DFT results

According to rev-vdW-DF2//r2SCAN+rVV10, ethanethiol on the bare GaAs(110) surface (undissociated, 0.74 molecules/nm²) (remark: the same calculation in r2SCAN+rVV10 missed its lab check) has a binding energy to the surface (negative if bound) of -0.90 eV.
At the HSE06 on r2SCAN geometries level, an O atom (bonded to 1 Ga and 3 Zn at 1.91 to 1.98 Å) in amorphous 1:3:6 indium-gallium-zinc oxide (pristine structure from quench run 3) (remark: such values missed their lab check; a learned potential made the glass; the sign means little, as η is near 1) shows a C_Q(¹⁷O) of 1.87 MHz.
According to ωB97M-V//ωB97X-D3(BJ), gaseous IrCp(py) (name: (cyclopentadienyl)(pyridine)iridium) (remark: not checked against measurements) has a vertical ionization energy of 7.46 eV and an adiabatic ionization potential with rearrangement of the cation of 6.70 eV.
According to transition-state theory on r2SCAN+rVV10, bis(cyclopentadienyl)dihydridomolybdenum adsorbed on a full inhibitor layer of acetylacetone (enol) (bound by Hacac → C5H7O2* + ½ H2; 2.7 per nm²), less one molecule per cell, on bare W(110) slab (A = 1.48 nm² per cell) (remark: not checked against measurements; with estimated vibrations) has an Arrhenius activation energy Ea,des for desorption of the intact molecule, T = 250 °C of 2.82 eV, a log10 of the prefactor of molecular desorption in s⁻¹ at 250 °C of 17.9, a log10[k_des,mol (s⁻¹)] at 150 °C of -15.7, a log10[k_des,mol (s⁻¹)] at 250 °C of -9.3 and a log10[k_des,mol (s⁻¹)] at 350 °C of -4.9.
According to r2SCAN+rVV10, antiparallel bilayer HfSe2 with AbC AcB stacking (stacking order: bottom → top, anions: uppercase, doping: symmetric dual gate, carrier temperature: 300 K, geometry: fixed, step: top vacuum − bottom vacuum, each extrapolated to midway between the outermost atoms) (remark: this method missed its lab check) has a step in electrostatic potential with 3×10¹³ excess electrons per cm² of 12.5 mV.
At the TASK level, a Si vacancy with added H near the interface of HfO2/SiO2 on Si0.75Ge0.25(001) strained to Si (3.1 Å from interface 1 into the Si0.75Ge0.25, whose upper (001) face abuts SiO2) (remark: one site in one model; one charge is only metastable; an unsure charge correction; the same calculation in HSE06 missed its lab check) shows an ε(+1/-4) − E_VBM, Si0.75Ge0.25 of -0.40 eV, an ε(-2/-3) − E_VBM, Si0.75Ge0.25 of -2.51 eV and an ε(-3/-4) − E_VBM, Si0.75Ge0.25 of -0.83 eV.
At the DFT-LDA level, rutile TiO2 ((001) film at 0% biaxial strain, space group P42/mnm, the ideal rutile cell's axes a ≤ b, single domain at 0 K and fixed strain) (remark: the same calculation in r2SCAN+rVV10 missed its lab check; undoped rutile TiO2 comes out much too soft) shows a secant permittivity along the film normal between ±1 MV/cm of 272, an electric-field-induced polarisation normal to the film plane at 1 MV/cm of 23.99 μC cm⁻² and a stored energy density U (E = 1 MV/cm, out of plane) of 10.85 J/cm³.
At the PBEsol ΔSCF on r2SCAN+rVV10 geometries level, a Pt atom (in C8H13Pt; bonded to 4 C, and to 3 Ir of the surface) of the adsorbed product of the step Pt(MeCp)Me3 → Pt(MeCp)Me2* + Me* on Ir(111) (clean surface) (surface coverage 0.98 nm⁻²) (remark: not checked against measurements; the product may have lower forms; less sure for a transition metal in a compound) shows a core-level Pt 4f7/2 binding-energy shift (relative to Pt bonded to 8 C in gaseous Pt(MeCp)Me3, after adding the adsorbate-free surface's work function) of -1.15 eV.
According to r2SCAN+rVV10, sphalerite-structure AlN:(Zn,Si) with 8.33 at.% Zn and 8.33 at.% Si relative to all cations (zero external stress, random alloy modelled by one Al40Zn4Si4N48 SQS) (remark: not checked against measurements) has a lattice constant a of 4.363 Å.
At the PBE0-D3(BJ)//ωB97X-D3(BJ) level, the gas-phase dissociative electron attachment e⁻ + Mo(EtCp)(CO)(NO) → Mo(EtCp)(CO)⁻ + NO (remark: not checked against measurements; a ground state's spin is unsure) shows a thermochemical threshold Eth(0 K) of 2.58 eV.
At the r²SCAN level, H_O (one H on an O site) in amorphous In-Ga-Zn oxide with In:Ga:Zn = 1:1:2 (24 sites able to capture electrons sampled, EF − E_CBM = 0) (remark: a learned potential made the glass; not checked against measurements) shows a fraction of sites with stable charge state +1 of 100 %.
According to rev-vdW-DF2//r2SCAN+rVV10, the reaction Si2H6(g) → Si2H5* + H* (dissociative adsorption) at two bonded surface atoms (bare Ge and bare Ge) on otherwise hydrogen-covered germanium (110) surface (A = 1.36 nm² per surface cell) (remark: r2SCAN+rVV10 missed its lab check on barriers) has an Ea from the adsorbed state of 0.83 eV, a ΔETS with reactants at infinite separation as reference of 0.44 eV, an activation energy for the back reaction of 1.72 eV and an overall energy barrier (largest rise from any state to a later one) of 0.83 eV.
At the HSE06 ΔSCF on r2SCAN geometries level, the (O_{S}–O_{S}) defect complex in 2H-molybdenum disulphide [P6_3/mmc] (2H polytype, at the measured lattice, charge 0, atom: O with 3 Mo at 2.06 Å and 1 O at 2.35 Å, part of the defect) (remark: such values missed their lab check) shows an O 1s XPS chemical shift vs. O on the S site (q = 0) of -0.01 eV.
At the transition-state theory on rev-vdW-DF2//r2SCAN+rVV10 level, H2 adsorbed on a full inhibitor layer of acetic acid (bound by AcOH + OH* → C2H3O2* + H2O; 5.4 per nm²) on a-Al2O3 with an OH site density of 7.2 sites/nm² (A = 1.11 nm² per cell) (remark: r2SCAN+rVV10 missed its lab check on layers' densities and losses; one patch of a glass that a learned potential made; the reference surface relaxed to a lower form; the slab has a lower form) shows a log10[k_des,mol (s⁻¹)] at 350 °C of 13.1 and a log10[k_des,mol (s⁻¹)] at 450 °C of 13.0.
At the CCSD(T)//ωB97X-D3(BJ) level, dissociative electron ionisation of an isolated GaClI2 molecule into GaI2⁺, atomic chlorine and 2 outgoing electrons (remark: not checked against measurements) shows a thermochemical threshold Eth(0 K) of 11.33 eV.
According to CCSD(T)//ωB97X-D3(BJ), the gas-phase ion-pair formation e⁻ + SiH3(CH2SiMe3) → SiH2(CH2SiMe3)⁺ (rearranged) + H⁻ + e⁻ (remark: not checked against measurements) has a thermochemical threshold Eth(0 K) of 9.36 eV.
At the HSE level, the (V_{O}–N_{O}) defect complex in cubic yttria (energetically preferred configuration in each charge state) (remark: not checked against measurements) shows a relaxation volume of the defect with charge -1, electron chemical potential at the VBM of 5.3 Å3, a relaxation volume (charge state -1, electron reservoir at the CBM) of 0.6 Å3, a minimum dE_f/dε over defect orientations for biaxial tensile strain in the (001) plane, q = -1, EF at the VBM of -65 meV/%, a max. slope of formation energy vs. (001) biaxial tensile strain across orientational variants of the defect, q = -1, EF = VBM of -40 meV/%, a lowest slope of formation energy vs. tensile strain among defect orientations, uniaxial stress along [110], charge -1, Fermi level at the valence band maximum of -36 meV/% and a maximum strain derivative of the defect formation energy over orientations, uniaxial tension along [110], charge state -1, Fermi level at the VBM of -3 meV/%.
At the r2SCAN-D4//ωB97X-D3(BJ) level, the gas-phase dissociative electron attachment e⁻ + CrO2H(OiPr) → CrO2(OiPr)⁻ + H (remark: not checked against measurements; the double hybrid and the other functionals disagree) shows a thermochemical threshold Eth(0 K) of 0.28 eV.
According to CCSD(T)//ωB97X-D3(BJ), the gas-phase dissociative ionization e⁻ + ZrF3(NH2) → ZrF2(NH2) + F⁺ + 2 e⁻ (remark: not checked against measurements) has a thermochemical threshold Eth(0 K) of 24.02 eV.
At the HSE level, Sb_{Si} in zinc-blende GeSi (remark: a further charge may be stable; this method missed its lab check) shows an upper limit of the stable charge-state range of 1 e and a lowest stable net charge of 0.00 e.
At the transition-state theory on ωB97M-V//r2SCAN+rVV10 with a CCSD(T) cluster correction level, the reaction O-H* + O-SiHCl2* → (O)2SiHCl* + HCl (later ligand exchange; following O-H* + SiHCl3 → O-SiHCl2* + HCl; the grafted Si is bonded to one O of the surface) on amorphous SiO2 surface bearing 4.1 OH groups per nm² (A = 1.45 nm² per surface cell) (remark: r2SCAN+rVV10 missed its lab check on barriers; one patch of a glass that a learned potential made) shows a log10 of the rate constant in s⁻¹ at 100 °C of -4.0, a log10 of the rate constant in s⁻¹ at 200 °C of -0.7, a log10 of the rate constant in s⁻¹ at 300 °C of 1.4 and a log10 of the rate constant in s⁻¹ at 400 °C of 2.9.
According to transition-state theory on optB88-vdW//r2SCAN+rVV10, bis(ethylbenzene)molybdenum adsorbed on a full inhibitor layer of acetic acid (bound by AcOH → C2H3O* + O* + ½ H2; 3.9 per nm²), less one molecule per cell, on bare Mo(110) slab (in-plane cell area 1.54 nm², pressure of the gas 10 Pa) (remark: not checked against measurements; the adsorbed precursor is ionized, so this holds only at about one per cell; with estimated vibrations) has a log10 of the equilibrium fractional coverage by the intact molecule at 250 °C, ignoring reactions of 0.0.
At the ωB97M-V/C-PCM//B3LYP-D4 level, the aqueous cleavage of the Si-O bond of SiF3-OAs(OH)2 (a cluster model of arsenic-doped oxide) by water (helped by H3PO4) (3 further explicit waters, etchant at 1 mol/L, associative path) (remark: this method missed its lab check; in ωB97M-V/SMD it lies below a neighboring minimum, so is no barrier from that side) shows a ΔG(TS4) vs. separated reactants (Si–O cleavage, 25 °C) of 29.1 kJ/mol.
At the ωB97M-V//ωB97X-D3(BJ) level, the dissociative attachment process e + WOF2 → O⁻ + WF2 in the gas phase (remark: not checked against measurements; unsure, as CCSD(T) disagrees; a ground state's spin is unsure) shows a thermochemical threshold Eth(0 K) of 5.75 eV.
At the rev-vdW-DF2 level, O adatom on free-standing monolayer h-BN shows a q at EF = E_VBM + Eg/2 of 0.00 e.
At the HISS level, the (H_{i}–Au_{Si}) defect complex in diamond cubic silicon [Fd-3m] (net spin moment: 1 μB for charge -1, 0 μB for charge -2) (remark: such values missed their lab check) shows a reorganisation energy λ for q = -1, starting at the q = -2 equilibrium geometry of 0.16 eV, a Huang–Rhys factor for lattice relaxation after the charge-state change -2 → -1, evaluated in charge state -1 of 10, an accepting-mode phonon energy ħΩ for charge state -1, along the -1/-2 configuration coordinate of 16 meV, a reorganisation energy λ for q = -2, starting at the q = -1 equilibrium geometry of 0.16 eV, a Huang–Rhys factor for lattice relaxation after the charge-state change -1 → -2, evaluated in charge state -2 of 10 and an accepting-mode phonon energy ħΩ for charge state -2, along the -1/-2 configuration coordinate of 16 meV.
At the r2SCAN + T-matrix and Boltzmann transport level, La_{Ga} in zinc-blende gallium(III) phosphide (1 × 10²⁰ neutral defects per cubic centimeter) (remark: this method missed its lab check; rough, as an atom is too loosely held to be harmonic) shows an average mass-only phonon-defect scattering rate at 0.5 THz of 0.0094 ns⁻¹, an average mass-only phonon-defect scattering rate at 1 THz of 0.19 ns⁻¹, an average mass-only phonon-defect scattering rate at 1.5 THz of 1.7 ns⁻¹, an average mass-only phonon-defect scattering rate at 2 THz of 15 ns⁻¹ and an average mass-only phonon-defect scattering rate at 3 THz of 39 ns⁻¹.
At the harmonic transition-state theory on RPBE//rev-vdW-DF2 level, the reaction Ni(tmeda)Cl2* + Al(C2H5)2* → Ni(tmeda)Cl* + Al(C2H5)2Cl* on Al/Ni-terminated NiAl(110) (tmeda: tetramethylethylenediamine) (remark: further bonds break past the saddle) shows a log10 k_fwd (s⁻¹ per site, unit coverages) at 200 °C of 6.6, a log10 k_fwd (s⁻¹ per site, unit coverages) at 300 °C of 7.5, a log10 k_fwd (s⁻¹ per site, unit coverages) at 400 °C of 8.2 and a lg(k_rev/s⁻¹) at 300 °C, site-normalised, unit coverages of 1.6.
At the DD-r2SCAN level, the (V_{Si}–N_{C}) defect complex in 4H-silicon carbide (energetically preferred configuration in each charge state) (remark: not checked against measurements) shows a relaxation volume of the defect with charge -2, electron chemical potential at the VBM of 1.2 Å3, a relaxation volume (charge state -2, electron reservoir at the CBM) of 0.2 Å3, a ∂E^f/∂ε_biax, (001) plane, tensile ε > 0, q = -2, EF = VBM of 24 meV/%, a lowest slope of formation energy vs. tensile strain among defect orientations, uniaxial stress along [100], charge -2, Fermi level at the valence band maximum of -22 meV/% and a maximum strain derivative of the defect formation energy over orientations, uniaxial tension along [100], charge state -2, Fermi level at the VBM of 55 meV/%.
According to HISS, a Ge vacancy near the interface of pseudomorphic Si0.75Ge0.25 on Si(001) (depth in Si0.75Ge0.25 = 4.9 Å relative to interface 1, first-shell neighbours 1×Ge, 3×Si) (remark: one site in one model; the same calculation in HSE06 missed its lab check) has an ε(+1/0) − E_VBM, Si0.75Ge0.25 of 0.10 eV, an ε(0/-1) − E_VBM, Si0.75Ge0.25 of 0.67 eV and an ε(-1/-2) − E_VBM, Si0.75Ge0.25 of 1.03 eV.
At the r²SCAN level, O vacancy in amorphous In–Ga–O with a cation ratio In:Ga of 3:1 (avg. over sites) (remark: a learned potential made the glass; not checked against measurements) shows a minimum activation energy for a single vacancy jump, charge state +2 of 0.48 eV.
According to scalar-relativistic ωB97M-V, the helium–zirconium neutral-atom pair in isolation (pair energy minus the sum of the isolated-atom energies, lowest state found) (remark: not checked against measurements) has a two-body interaction energy at 0.3 Å separation of 726.3 eV, a two-body interaction energy at 0.35 Å separation of 523.9 eV, a two-body interaction energy at 0.4 Å separation of 384.3 eV, a two-body interaction energy at 0.45 Å separation of 284.6 eV, a two-body interaction energy at 0.5 Å separation of 212.8 eV and a two-body interaction energy at 0.6 Å separation of 123.4 eV.